First-principles data

We ran DD-r2SCANH with spin-orbit coupling on corundum-type Mg4Nb2O9 and found that its computed bandgap energy is 6.45 eV.
We ran GW (G0W0 from r2SCAN) on TlSO3F (space group Pnma, No. 62) (start: r²SCAN) and found that its computed bandgap energy is 7.98 eV.